{"compound": "Hf2Au", "space_group": "I4/mmm", "system": "(001) surface, 5.9 Å film", "method": "LDA", "remark": "doubtful: it includes the strain energy of another functional's geometry", "E_surf [J/m²]": 2.97}
{"compound": "tetragonal ordered Sn0.2Ge0.8", "space_group": "No. 119", "system": "antimony at the germanium position (site 2 of 5), 6.25% Sb doping", "method": "PBE", "length of lattice vector a [Å]": 4.261, "length of lattice vector c [Å]": 30.05, "⟨d_NN⟩ (dopant site, 4-fold coordination) [Å]": 2.784, "volume change per atom [%]": 3.511}
{"compound": "tetragonal AgGaTe2 (silver gallium telluride)", "space_group": "No. 122", "system": "tin at the gallium position, 1 of 8 replaced", "method": "PBEsol", "remark": "doubtful", "cell spin magnetic moment [Bohr magnetons]": 0.497, "largest single-site spin moment (m_max) [Bohr magnetons]": 0.059}
{"compound": "rhombohedral ordered InP0.5As0.5(11-20)", "space_group": "No. 166", "system": "d_slab = 7.8 Å", "method": "PBEsol", "workfunction [eV]": 4.80}
{"compound": "trigonal Ga5InP6", "space_group": "No. 156", "system": "cadmium at the gallium position (site 3 of 5), 1 of 15 replaced", "method": "PET-OMat-S (machine-learned potential)", "substitution energy [eV]": 1.12}
{"compound": "orthorhombic SiC (silicon carbide)", "space_group": "No. 38", "system": "vanadium at the silicon position (next to 4 C), biaxially strained by +3% in the ordered crystal's own (001) plane, 1 out of 16", "method": "PBEsol", "cell spin magnetic moment [Bohr magnetons]": 1, "largest single-site spin moment (m_max) [Bohr magnetons]": 0.923}
{"compound": "ZrHf2S3Se3", "system": "neutral vacant selenium site (next to 1 Hf and 2 Zr) in a sheet, 27-atom supercell", "method": "PBEsol", "thickness between the outermost atoms [Å]": 3.199, "average outward relaxation of the first-neighbor shell around the defect [Å]": 0.325, "largest atomic shift in the host crystal [Å]": 0.330}
{"compound": "orthorhombic MoW2Ge2Si4(010)", "space_group": "No. 44", "system": "d_slab = 9.8 Å", "method": "PBE", "E_surf [J/m²]": 2.17}